Simulation summary

compound, space group, theory, remark, "near-Fermi-level density of states (DOS, window half-width ≈ 0.4 eV) [states/eV per atom]", maximum spin magnetic moment on a single atom [μB]
FePd4Zn, P4/mmm, r2SCAN, not the ground state, 0.522, 3.386